Calculated properties

* Ga2Al3InN6 (P1, #1): MACE-MPA-0+D3(BJ) (machine-learned potential) ΔH_mix relative to GaAl2N3 (Cc) and GaIn2N3 (Cc) 16.76 meV atom⁻¹